Simulation summary

Pb2SeTe in P4/mmm by AM05 (remark: doubtful: it includes the strain energy of another functional's geometry) -> energy relative to the ordered Imma structure 13.23 meV atom⁻¹